[DFT-r2SCAN] Mg2ZnBN3 in #194: electronic permittivity by r2SCAN = 4.39
[DFT-r2SCAN] CuPt-ordered InGaP2: electronic permittivity by r2SCAN = 9.71